Calculated properties

Q: What does r2SCAN + SOC give for electrons in the conduction band of NaCl-type gallium nitride (remark: The undoped crystal's own electrons and holes change the coefficient by 10 μV/K or more up to 10¹⁸ per cm³ at 900 K, and the second set's often at heavier doping and lower temperature too. Those values hang on the gap, and on giving electrons and holes the same relaxation time. r2SCAN usually makes a gap too narrow. HSE06 gives these bands a gap of 1.90 eV)?
A: The maximum PF/τ at room temperature is 6.8 ×10¹⁰ W/(m K² s), the maximum PF/τ at 600 K is 19 ×10¹⁰ W/(m K² s) and the maximum PF/τ at 900 K is 34 ×10¹⁰ W/(m K² s).

Task: estimate the r2SCAN + SOC result for electrons in the conduction band of Ba₂Ag₂HfSe₅ in C2/m, monoclinic (remark: The undoped crystal's own electrons and holes change the coefficient by 10 μV/K or more up to 10¹⁸ per cm³ at 600 K and up to 10¹⁹ at 900 K, and the second set's often at heavier doping and lower temperature too. Those values hang on the gap, and on giving electrons and holes the same relaxation time. r2SCAN usually makes a gap too narrow. HSE06 gives these bands a gap of 0.85 eV).
Answer: Seebeck coefficient at room temperature and a carrier concentration of 1e+18 cm⁻³ -450 μV/K, Seebeck coefficient at room temperature and a carrier concentration of 1e+19 cm⁻³ -258 μV/K, Seebeck coefficient at room temperature and a carrier concentration of 1e+20 cm⁻³ -103 μV/K and Seebeck coefficient at room temperature and a carrier concentration of 1e+21 cm⁻³ -18 μV/K

Task: estimate the r²SCAN result for Bi₄Ir₂O₁₁ in P1̄, triclinic.
Answer: rms displacement of O along the a axis at 298 K 0.084 angstrom, r.m.s. amplitude of vibration of oxygen parallel to the b axis at 298 K 0.088 angstrom and root-mean-square displacement of oxygen along the c axis at 298 K 0.101 angstrom

Task: estimate the r2SCAN+U result for La7AgMn8O24 in Pm-3m.
Answer: on-site magnetic moment m_Mn 3.27 μB

Task: estimate the r²SCAN result for Cu₂CdSiSe₄ in I4̄2m, tetragonal.
Answer: maximum thickness-shear-mode (TSM) coupling coefficient k² 0.9 %, maximum effective transverse piezoelectric coefficient e_31,f 0.18 C m⁻² and largest piezoelectric energy harvesting (PEH) figure of merit 0.34 GPa

Q: What does r²SCAN give for Al₂SiO in I4̄2d, tetragonal (remark: may be too low, without LO-TO splitting)?
A: The max. phonon frequency is 508 cm^-1.

Q: What does HSE06 + SOC give for holes in CaCuScSe₃ in P2₁/m, monoclinic?
A: The Seebeck coefficient at 900 K and a carrier concentration of 1e+18 cm⁻³ is 648 μV/K, the Seebeck coefficient at 900 K and a carrier concentration of 1e+19 cm⁻³ is 464 μV/K, the Seebeck coefficient at 900 K and a carrier concentration of 1e+20 cm⁻³ is 267 μV/K and the Seebeck coefficient at 900 K and a carrier concentration of 1e+21 cm⁻³ is 87 μV/K.

Q: What does r2SCAN+U give for Ba₂SrFe₂O₆ in I4/mmm, tetragonal (for T = 300 K)?
A: The κ_L is 5.5 W m-1 K-1, the k_L (no isotope scattering) is 5.5 W m-1 K-1, the κ_lat (grain size 100 nm) is 3.7 W m-1 K-1, the lattice thermal diffusivity is 2.3 mm²/s, the isochoric heat capacity per unit volume is 2.36 MJ/(m³ K) and the mode-heat-capacity-weighted average anharmonic linewidth as a percentage of frequency is 2.6.

Task: estimate the r2SCAN and r2SCAN+rVV10 result for K₂P₃ in Fddd, orthorhombic.
Answer: low-frequency dielectric constant 7.4

Q: What does r²SCAN give for conichalcite (calcium copper arsenate hydroxide)?
A: The rms displacement of O along the a axis at 298 K is 0.087 angstrom, the r.m.s. amplitude of vibration of oxygen parallel to the b axis at 298 K is 0.094 angstrom and the root-mean-square displacement of oxygen along the c axis at 298 K is 0.099 angstrom.

Task: estimate the HSE result for yttrium scandium aluminum garnet in Ia3̄d, cubic.
Answer: high-frequency dielectric constant 3.49, optical refractive index 1.87, optical anisotropy Δn 0.000, reflectance R (hν < E_g) 0.092 and optical polarizability 25.4 Å³ per formula unit
In the lab, it shows a refractive index of 1.86 (garnet, at 1060 nm).

Task: estimate the r²SCAN result for BaSn4(PO4)6 in R-3.
Answer: root-mean-square displacement of barium along the c axis at 298 K 0.062 angstrom, 298 K rms displacement ⟨u_⊥c²⟩^(1/2) of barium atoms 0.137 angstrom, root-mean-square displacement of tin along the c axis at 298 K 0.060 angstrom, 298 K rms displacement ⟨u_⊥c²⟩^(1/2) of tin atoms 0.067 angstrom, root-mean-square displacement of phosphorus along the c axis at 298 K 0.067 angstrom and 298 K rms displacement ⟨u_⊥c²⟩^(1/2) of phosphorus atoms 0.068 angstrom

Q: What does r²SCAN give for Hf₃AlN in Cmcm, orthorhombic?
A: The average linear thermal expansivity at room temperature is 6.8 ppm/K, the mean CLTE, 300 K to 1000 K is 7.6 ppm/K, the full-QHA average linear expansion coefficient α at room temperature is 7.1 ppm/K, the mode-averaged Grüneisen parameter ⟨γ⟩ at room temperature is 1.48, the (∂P/∂T)_V at room temperature is 3.3 MPa/K and the zero-point lattice expansion ΔV/V is 0.40 % of volume.

Q: What does r2SCAN+rVV10 give for Y4Te2SeS4 in C2/m?
A: The Y RMS displacement per axis at 298 K is 0.088 angstrom, the Te RMS displacement per axis at 298 K is 0.104 angstrom, the Se RMS displacement per axis at 298 K is 0.140 angstrom and the S RMS displacement per axis at 298 K is 0.089 angstrom.

Task: estimate the r²SCAN result for Y₂Cu₂O₅ in C2/m, monoclinic.
Answer: rms displacement of Y along the a axis at 298 K 0.079 angstrom, r.m.s. amplitude of vibration of yttrium parallel to the b axis at 298 K 0.082 angstrom, root-mean-square displacement of yttrium along the c axis at 298 K 0.079 angstrom, rms displacement of Cu along the a axis at 298 K 0.092 angstrom, r.m.s. amplitude of vibration of copper parallel to the b axis at 298 K 0.064 angstrom and root-mean-square displacement of copper along the c axis at 298 K 0.073 angstrom

Task: estimate the r²SCAN result for CaSnO3 in Pnma.
Answer: rms displacement of Ca along the a axis at 298 K 0.076 angstrom, r.m.s. amplitude of vibration of calcium parallel to the b axis at 298 K 0.086 angstrom, root-mean-square displacement of calcium along the c axis at 298 K 0.080 angstrom, rms displacement of Sn along the a axis at 298 K 0.053 angstrom, r.m.s. amplitude of vibration of tin parallel to the b axis at 298 K 0.053 angstrom and root-mean-square displacement of tin along the c axis at 298 K 0.055 angstrom